Pt₃Yb [#221]; r2SCAN (remark: doubtful); density of states within about 0.2 eV of the Fermi level: 4.264 states/eV per atom; mean Fermi velocity: 0.887 10⁵ m/s
AlAg₂BS₄ [#5]; MACE-MPA-0 (machine-learned potential); volume: 19 Å³ per atom